DFT results

Calculations on Caᵢ diffusion in polar orthorhombic hafnium dioxide (2+ charge state) with HSE06 (remark: r2SCAN's barrier changed by +0.47 eV from the smaller supercell to the larger, so it may not be converged in the cell's size; r2SCAN's value in the smaller cell, where this and the later corrections are taken, differs from the larger cell's by 0.48 eV; this method missed its lab check) yield a diffusion barrier along [0 0 1] of 2.18 eV.

Calculations on interstitial S in Mg6Se5S [C2/m] (in the growth that favours it most) with r²SCAN with HSE06 band edges (remark: further charges may be stable) yield an E_form (EF at midgap) of 1.81 eV.

With r2SCAN, we obtain for a (0001) slab of SrNb₂O₃(PO₄)₂ [No. 166] (a half layer of Sr termination above O) an average surface stress (fxx + fyy)/2 (positive in tension) of -0.2 N/m.

With r2SCAN, we obtain for a (001) slab of TbIrGe₂ [No. 71] (a half layer of Tb termination above 2 Ge) an average surface stress (fxx + fyy)/2 (positive in tension) of -0.8 N/m.

Calculations on Pd₅SnSe₂ [No. 139] with r²SCAN+rVV10 yield a DOS at the Fermi level (SOC included) of 0.36 per eV per atom.

With r²SCAN+rVV10, we obtain for a (001) slab of MgMnSe₂ [No. 115] (a half layer of Mg termination above Se) a magnetization integrated within the sphere around each topmost Mn atom of 4.14 Bohr magnetons.

With r2SCAN, we obtain for a (101̄0) slab of Zr₅NiSb₃ [No. 193] (Sb termination above Zr) an average surface stress (fxx + fyy)/2 (positive in tension) of 2.1 N/m.

With r²SCAN+rVV10 with HSE06 band edges, we obtain for oxygen substituting for selenium (OSe) in CsTeSe₃ [No. 14] (site 4e at 0.12 0.6 0.47) (remark: further charges may be stable) a (0/-2) defect level above the top of the valence band of 0.73 eV and a (0/-2) defect level below the bottom of the conduction band of 0.57 eV.

Calculations on NiCrSe₄ [No. 10] with r²SCAN+rVV10 yield an average volume per atom of 19 Å³ per atom.

With r²SCAN+rVV10, we obtain for Tl₆TeS₂ [No. 157] an energy per unit area required to peel a layer from the bulk of 23.5 meV Å⁻², an E_exf of 117 meV atom⁻¹ and a vacuum level difference between the two sides of the monolayer of 0.11 eV.

With r²SCAN+rVV10 with HSE06 band edges, we obtain for an indium antisite on the zinc site (InZn) in Zn₃In₂Se₆ [No. 146] (in the growth that favours it most) an E_form (EF at midgap) of -0.22 eV.

Calculations on magnesium substituting for calcium (MgCa) in scheelite-type calcium selenate with r²SCAN with HSE06 band edges (remark: further charges may be stable) yield a number of unpaired electrons in the +2 charge state of 0.00, a number of unpaired electrons in the +1 charge state of 1 and a number of unpaired electrons in the 0 charge state of 0.00.

With r2SCAN, we obtain for a (112̄0) slab of Y₃CuSiS₇ [No. 173] (Y termination above YS) a position of filled surface states above the valence band edge of 0.56 eV, an energy of the lowest unoccupied surface state below the CBM of 0.19 eV and an average surface stress (fxx + fyy)/2 (positive in tension) of 0.3 N/m.

Calculations on the (011) surface of La3Al11 [Immm] (ending in Al over Al and La) with r2SCAN yield a work function of 3.9 eV.

Calculations on a (011) slab of stranskiite (CuZn₂(AsO₄)₂) (Zn termination above O) with r2SCAN yield a position of filled surface states above the valence band edge of 0.19 eV and an average surface stress (fxx + fyy)/2 (positive in tension) of -1.2 N/m.

With r2SCAN, we obtain for Re on W's site next to a vacancy of W in 2H-WS2 [P63/mmc] a (0/-1) defect level above the top of the valence band of -0.01 eV and a (-1/-2) defect level above the top of the valence band of 0.72 eV.